Computed values

According to LAK on r²SCAN geometries, an In atom (neighbours O at 2.09, 2.11, 2.11, 2.16 and 2.36 Å; H at 1.98 Å; nearest metal Zn at 3.31 Å; 1.95 Å from the defect) at an O vacancy holding one H (charge +1; as H on metal; the missing O was bonded to 3 In and 1 Zn; nearest metals In at 1.9 Å, In at 2.3 Å, In at 2.3 Å, Zn at 2.7 Å and In at 3.3 Å) in a-In-Zn-O (cation ratio In:Zn = 2:1) (remark: such values missed their lab check, which had only other elements; a learned potential made the glass; the sign means little, as η is near 1) has a ¹¹⁵In quadrupolar coupling constant C_Q of -132 MHz and an asymmetry parameter of the nuclear quadrupole interaction of 0.99.
According to r²SCAN, an In atom (bonded to 6 O at 2.06 to 2.47 Å) in In₂O₃ with an amorphous structure (quenched structure 5, no defects) (remark: such values missed their lab check, which had only other elements; a learned potential made the glass) has a ¹¹⁵In quadrupolar coupling constant C_Q of 271 MHz and an asymmetry parameter of the nuclear quadrupole interaction of 0.35.
At the r²SCAN level, an In atom (bonded to 6 O at 2.16 to 2.24 Å) in a-In-Ga-O (cation ratio In:Ga = 1:1) (quenched structure 6, no defects) (remark: such values missed their lab check, which had only other elements; a learned potential made the glass; the sign means little, as η is near 1) shows a ¹¹⁵In quadrupolar coupling constant C_Q of -83 MHz and an asymmetry parameter of the nuclear quadrupole interaction of 0.95.
According to r²SCAN, an In atom (bonded to 5 O; 3.21 Å from the defect) at interstitial H (charge -1; as a hydroxyl; nearest metals Zn at 2.3 Å, Zn at 2.4 Å, In at 2.8 Å, Zn at 3.0 Å and In at 3.0 Å) in a-In-Zn-O (cation ratio In:Zn = 1:2) (remark: such values missed their lab check, which had only other elements; a learned potential made the glass; it may ionize in a larger cell; metals trap two of the electrons, and in HSE06 such forms are almost never as stable as charge +1) has a ¹¹⁵In quadrupolar coupling constant C_Q of 252 MHz and an asymmetry parameter of the nuclear quadrupole interaction of 0.80.
According to LAK on r²SCAN geometries, an In atom (bonded to 5 O; 3.85 Å from the defect) at interstitial H (charge -1; as H on metal; nearest metals In at 1.7 Å, In at 2.0 Å, In at 3.1 Å, In at 3.5 Å and Ga at 3.7 Å) in amorphous 10:1:1 indium-gallium-zinc oxide (remark: such values missed their lab check, which had only other elements; a learned potential made the glass; usually not the lowest form at this charge) has a ¹¹⁵In quadrupolar coupling constant C_Q of -144 MHz.
At the HSE06 on r²SCAN geometries level, an In atom (with a share of the trapped electrons; neighbours O at 2.20, 2.22, 2.23 and 2.48 Å; nearest metal Ga at 2.67 Å; 2.86 Å from the defect) at interstitial H (charge -1; as a hydroxyl; nearest metals In at 2.5 Å, In at 2.5 Å, Zn at 2.9 Å, In at 2.9 Å and Zn at 3.0 Å) in amorphous 2:1:3 indium-gallium-zinc oxide (remark: such values missed their lab check, which had only other elements; a learned potential made the glass; metals trap two of the electrons, and in HSE06 such forms are almost never as stable as charge +1; includes a lasting rearrangement of the glass) shows a ¹¹⁵In quadrupolar coupling constant C_Q of 292 MHz and an asymmetry parameter of the nuclear quadrupole interaction of 0.30.
At the r²SCAN level, an In atom (bonded to 6 O; 2.18 Å from the defect) at an O vacancy (charge +2; the missing O was bonded to 4 In; nearest metals In at 2.2 Å, In at 2.2 Å, In at 2.4 Å, In at 2.4 Å and In at 3.0 Å) in a-In-Zn-O (cation ratio In:Zn = 5:1) (remark: such values missed their lab check, which had only other elements; a learned potential made the glass) shows a ¹¹⁵In quadrupolar coupling constant C_Q of -156 MHz and an asymmetry parameter of the nuclear quadrupole interaction of 0.33.
According to r²SCAN, an In atom (bonded to 6 O at 2.06 to 2.65 Å) in amorphous In-Ga oxide (In:Ga = 2:1) (defect-free, quenched sample 8) (remark: such values missed their lab check, which had only other elements; a learned potential made the glass; the sign means little, as η is near 1) has a ¹¹⁵In quadrupolar coupling constant C_Q of 220 MHz and an asymmetry parameter of the nuclear quadrupole interaction of 0.94.
At the LAK on r²SCAN geometries level, an In atom (bonded to 6 O; 3.16 Å from the defect) at interstitial H (charge -1; as H on metal; nearest metals In at 1.8 Å, Ga at 1.9 Å, Ga at 2.7 Å, Ga at 3.2 Å and In at 3.2 Å) in amorphous 2:1:1 indium-gallium-zinc oxide (remark: such values missed their lab check, which had only other elements; a learned potential made the glass; the structure isn't a minimum in HSE06; usually not the lowest form at this charge; includes a lasting rearrangement of the glass) shows a ¹¹⁵In quadrupolar coupling constant C_Q of 78 MHz.
At the HSE06 on r²SCAN geometries level, an In atom (bonded to 5 O; to 6 O without the defect; 2.28 Å from the defect) at an O vacancy (charge +2; the missing O was bonded to 1 In and 2 Ga; nearest metals In at 2.3 Å, Ga at 2.5 Å, Ga at 2.9 Å, Ga at 3.1 Å and Ga at 3.3 Å) in a-In-Ga-O (cation ratio In:Ga = 1:5) (remark: such values missed their lab check, which had only other elements; a learned potential made the glass; includes a lasting rearrangement of the glass) shows a ¹¹⁵In quadrupolar coupling constant C_Q of -203 MHz.
According to HSE06 on r²SCAN geometries, an In atom (bonded to 6 O at 2.11 to 2.36 Å) in amorphous 5:1:6 indium-gallium-zinc oxide (quenched structure 7, no defects) (remark: such values missed their lab check, which had only other elements; a learned potential made the glass; the sign means little, as η is near 1) has a ¹¹⁵In quadrupolar coupling constant C_Q of 180 MHz.
At the HSE06 on r²SCAN geometries level, an In atom (bonded to 6 O; 3.60 Å from the defect) at an O vacancy (charge +2; the missing O was bonded to 3 In and 1 Ga; nearest metals Ga at 2.3 Å, In at 2.6 Å, In at 2.6 Å, In at 2.6 Å and Zn at 2.7 Å) in amorphous 4:1:1 indium-gallium-zinc oxide (remark: such values missed their lab check, which had only other elements; a learned potential made the glass; the sign means little, as η is near 1) shows a ¹¹⁵In quadrupolar coupling constant C_Q of -269 MHz.
At the r²SCAN level, an In atom (bonded to 4 O; to 5 O without the defect; 2.32 Å from the defect) at an O vacancy (charge 0; the missing O was bonded to 4 In; nearest metals In at 1.8 Å, In at 1.9 Å, In at 2.3 Å, In at 2.8 Å and Zn at 3.8 Å) in amorphous 3:1:1 indium-gallium-zinc oxide (remark: such values missed their lab check, which had only other elements; a learned potential made the glass; the structure isn't a minimum in HSE06; includes a lasting rearrangement of the glass) shows a ¹¹⁵In quadrupolar coupling constant C_Q of -296 MHz and an asymmetry parameter of the nuclear quadrupole interaction of 0.09.
According to LAK on r²SCAN geometries, an In atom (bonded to 5 O; 3.67 Å from the defect) at interstitial H (charge +1; as a hydroxyl; nearest metals In at 2.5 Å, Zn at 2.5 Å, Zn at 2.8 Å, In at 2.9 Å and In at 3.0 Å) in amorphous In-Ga-Zn oxide (In:Ga:Zn = 3:2:1) (remark: such values missed their lab check, which had only other elements; a learned potential made the glass) has a ¹¹⁵In quadrupolar coupling constant C_Q of -229 MHz.
According to HSE06 on r²SCAN geometries, an In atom (bonded to 6 O at 2.10 to 2.47 Å) in amorphous 1:4:1 indium-gallium-zinc oxide (quenched structure 8, no defects) (remark: such values missed their lab check, which had only other elements; a learned potential made the glass) has a ¹¹⁵In quadrupolar coupling constant C_Q of 168 MHz.
At the HSE06 on r²SCAN geometries level, an In atom (bonded to 5 O; to 4 O without the defect; 2.74 Å from the defect) at an O vacancy (charge +2; the missing O was bonded to 3 In; nearest metals In at 2.2 Å, In at 2.4 Å, In at 2.7 Å, Ga at 2.8 Å and Zn at 3.3 Å) in amorphous In-Ga-Zn oxide (In:Ga:Zn = 2:3:1) (remark: such values missed their lab check, which had only other elements; a learned potential made the glass) shows a ¹¹⁵In quadrupolar coupling constant C_Q of -278 MHz.